DFT results

Task: estimate the r2SCAN+rVV10//rev-vdW-DF2 result for chd(ads) → cyclo[CH2CHCHCHCHCH](ads) + H(ads) on O-precovered Mo(110) (10.7 O per nm²) (1.12 nm² cell, chd: 1,3-cyclohexadiene) (remark: the same calculation in rev-vdW-DF2 missed its lab check on clean surfaces' barriers; the layer rearranges into a higher form than its reference, and a lower one may exist; the layer has a lower arrangement that the search missed).
Answer: activation energy (E_a) relative to the adsorbed reactant state 0.35 eV

Task: estimate the r2SCAN+rVV10//rev-vdW-DF2 result for the reaction Ru(Me-amd)2(CO)2* → Ru(CH3NC(CH3)NCH2)(Me-amd)(CO)2* + H* on Ru(0001) precovered with 5.0 H per nm² (1.59 nm² cell, Me-amd: N,N'-dimethylacetamidinate) (remark: the same calculation in rev-vdW-DF2 missed its lab check on clean surfaces' barriers; the search may have missed a lower arrangement of the layer).
Answer: activation energy (E_a) relative to the adsorbed reactant state 0.47 eV and transition-state energy referenced to the vapor-phase reactant -4.85 eV

Q: What does rev-vdW-DF2 give for the reaction Rh(cod)(Cp)* → Rh(cyclo[CCH2CH2CHCHCH2CH2CH])(Cp)* + H* on Rh(211) (cod: 1,5-cyclooctadiene) (remark: this method missed its lab check; an adsorbate's ring lies on the surface, and has nearly left its metal)?
A: The activation energy (E_a) relative to the adsorbed reactant state is 0.34 eV.

Task: estimate the RPBE//rev-vdW-DF2 result for HCHO* → CH2* + O* on Cp-precovered Ir(111) (1.9 Cp/nm²) (1.61 nm² cell) (remark: the layer has a lower arrangement that the search missed).
Answer: activation energy (E_a) relative to the adsorbed reactant state 0.99 eV